Calculated properties

compound  symmetry  case  method  remark  result
one Ta atom on free-standing pristine monolayer 1H-MoS₂, at 4% biaxial tension  -  at the site where it adsorbs  r2SCAN+rVV10  -  q_Bader(Ta) 1.36 e; Hirshfeld magnetic moment of Ta 0.83 Bohr magnetons; total magnetic moment 1 Bohr magnetons; minimum Ta–S distance 2.24 angstrom; minimum Ta–Mo distance 3.13 angstrom
Ta atom dissolved interstitially in amorphous Ir₄₅Ta₅₅  -  inserted into the largest voids, then relaxed, average over sites  r2SCAN  a learned potential made the glass  atoms-in-molecules (AIM) charge on Ta at the saddle of the easiest diffusion jump 0.83 e; Ta Bader volume in the transition state for the lowest-barrier migration hop 15.1 Å^3; local magnetic moment of Ta at the transition state of the lowest-barrier jump 0 Bohr magnetons; closest-atom distance from Ta at the transition state of the lowest-barrier diffusion hop 2.52 angstrom
bare θ-TaN(0001), ending in Ta  -  surface Ta atom (bonded to 3 N, and to O and C of the adsorbate; level with the adsorbate-free surface's top heavy atom; Ta-N 2.22 to 2.26 Å, Ta-adsorbate O 2.22 Å, Ta-adsorbate C 2.25 Å) beside reacted acetic acid (split into C2H3O (on Ta), O (on Ta) and H (on Ta)), at a coverage of 1.12/nm²  r2SCAN on r2SCAN+rVV10 geometries  the surface is metastable, as it has a lower form; other products may be lower  Ta Bader charge (ground state) 1.08 e; final-state Bader charge of Ta, including the core-hole charge 0.51 e
Ta adatom on freestanding h-BN monolayer with a B vacancy, biaxially stretched by 4%  -  at the site where it adsorbs  r2SCAN+rVV10  -  q_Bader(Ta) 1.63 e; Hirshfeld magnetic moment of Ta 1.68 Bohr magnetons; total magnetic moment 2 Bohr magnetons; minimum Ta–N distance 1.93 angstrom
OsAl  Pm-3m  Ta migration by the vacancy mechanism, starting from Ta on Os's site and a vacancy of Os, whose lowest pair has Ta moved to Al's site  r2SCAN  -  QTAIM (Bader) net atomic charge of Ta at the saddle point 1.23 e; m_Ta at the TS 0 Bohr magnetons; defect relaxation volume in the saddle-point configuration 11.4 Å^3; d_min(Ta-Os) at the TS 2.47 angstrom; d_min(Ta-Al) at the TS 2.81 angstrom
Ti₂CN  I4₁/amd, No. 141  Ta on the Ti site, ordered phase of the alloy  r2SCAN  -  Ta Bader charge 2.15 e; μ(Ta) 0 Bohr magnetons; V_rel 2.7 Å^3; minimum Ta-C distance 2.13 angstrom; minimum Ta-N distance 2.14 angstrom
Cu  Fm3̄m, No. 225  (100) cleavage through a layer of substitutional Ta on Cu sites, 3.92 Ta atoms/nm² (1 per 4 primitive in-plane cells), charge-neutral supercell, cleavage plane between atomic layers 1.79 Å apart, Ta in the crystal prior to cleavage  r2SCAN  -  Ta Bader charge 1.12 e; minimum Ta-Cu distance 2.527 angstrom; out-of-plane expansion at the sheet 0.28 angstrom
MoN  Pnma, No. 62  Ta diffusing by the vacancy mechanism, on the Mo site, paired with a V_Mo, axes b < c < a  r2SCAN  -  Q_Bader(Ta), lowest-energy state 2.18 e; magnetic moment of Ta in the lowest-energy state 0 Bohr magnetons; ground-state relaxation volume -3.5 Å^3; closest Ta-N contact in the lowest-energy structure 2.09 angstrom; closest Ta-Mo contact in the lowest-energy structure 2.66 angstrom
NH₂/NH-terminated β-Si₃N₄(0001) with 6.0 NH₂ nm⁻² and 6.0 NH nm⁻²  -  Ta atom (in a molecule with no bond to the surface; bonded to 5 N) of intact adsorbed Ta(NMe2)5, at a coverage of 0.67/nm²  r2SCAN on r2SCAN+rVV10 geometries  -  Ta Bader charge (ground state) 2.55 e; final-state Bader charge of Ta, including the core-hole charge 2.25 e; gain in QTAIM electron population of the adsorbate due to the core hole (exaggerates the charge transfer) 0.06
ScAl  Pm-3m  Ta migration by the vacancy mechanism, on Sc's site, paired with a vacancy of Sc  r2SCAN  -  QTAIM (Bader) net atomic charge of Ta at the saddle point -1.34 e; m_Ta at the TS 0.42 Bohr magnetons; defect relaxation volume in the saddle-point configuration -12.8 Å^3; d_min(Ta-Al) at the TS 2.69 angstrom; d_min(Ta-Sc) at the TS 2.92 angstrom
bare Ta(110)  -  surface Ta atom (bonded to 10 Ta, and to 3 O of the adsorbate; 0.3 Å above the adsorbate-free surface's top heavy atom) beside reacted RuO4 (split into ORu (on Ta) and 3 × O (on Ta)), coverage 0.81 per nm²  r2SCAN on r2SCAN+rVV10 geometries  other products may be lower  Ta Bader charge (ground state) 1.33 e; final-state Bader charge of Ta, including the core-hole charge 0.69 e